Simulation summary

| formula | space group | case | theory | Fermi velocity averaged over the Fermi surface [×10⁵ m/s] |
|---|---|---|---|---|
| Be4B | P4/nmm | r2SCAN structure | DFT-PBEsol | 11.6 |
| cubic ZrCu5 intermetallic | F-43m | cell and coordinates from the r²SCAN meta-GGA | r²SCAN+SOC | 3.93 |